With r2SCAN+rVV10, we obtain for CsRbPd2Te4 (P2/c) a mean free path above which phonons carry half of the heat at room temperature (Boltzmann transport, r²SCAN) of 8.8 nm, a directionally averaged lattice thermal conductivity κl at room temperature for a monoisotopic composition (Peierls–Boltzmann equation, r2SCAN) of 0.32 W m-1 K-1, a four-phonon scattering fraction for heat-carrying modes at room temperature from the Boltzmann transport equation with r2SCAN of 12 % and a lattice thermal conductivity along the most conductive direction at room temperature (BTE, r2SCAN) of 0.43 W m-1 K-1.
With DFT-r2SCAN, we obtain for BaIn4P4 (P-3m1) (temperature: 300) a mean free path above which phonons carry half of the heat at room temperature (Boltzmann transport, r²SCAN) of 90.3 nm.
Calculations on ordered Sr0.5Ca0.5As (P-62m, No. 189) with r2SCAN+rVV10 yield a mean free path above which phonons carry half of the heat at room temperature (Boltzmann transport, r²SCAN) of 40.8 nm, a directionally averaged lattice thermal conductivity κl at room temperature for a monoisotopic composition (Peierls–Boltzmann equation, r2SCAN) of 4.20 W m-1 K-1, a four-phonon scattering fraction for heat-carrying modes at room temperature from the Boltzmann transport equation with r2SCAN of 5 %, a lattice thermal conductivity along the most conductive direction at room temperature (BTE, r2SCAN) of 4.20 W m-1 K-1 and a phonon thermal conductivity at 50 nm grain size normalized to the bulk value (r2SCAN with dispersion, 300 K) of 51 %.